Computed values

When an aluminum dopant on a tin site (Al_Sn) in Hf4SnC2Bi (No. 187) (1 in 4) is calculated with vdW-DF3-opt2, the DOS near EF (about ±0.4 eV) is 0.398 states/eV per atom.

When a chlorine dopant on an oxygen site (Cl_O) in anti-ThCr2Si2-type La2BiO2 (1 in 10) is calculated with DFT (PBEsol) (remark: doubtful: the average over energy may be far from the value at the Fermi level itself, and can even change the other way), the DOS near EF (about ±0.4 eV) is 0.166 states/eV per atom.

When Pb substituting for Al in Zr5AlSn3 (P63/mcm) (1 in 4) is calculated with DFT-LDA (remark: doubtful: it includes the strain energy of another functional's geometry), the substitution energy is 0.60 eV.

When a neutral iron-on-aluminum antisite (Fe_Al) in FeAlSi (No. 107) (27-atom cell) is calculated with DFT (PBEsol), the average outward displacement of the defect's nearest neighbors is -0.009 Å and the largest atomic shift in the host crystal is 0.241 Å.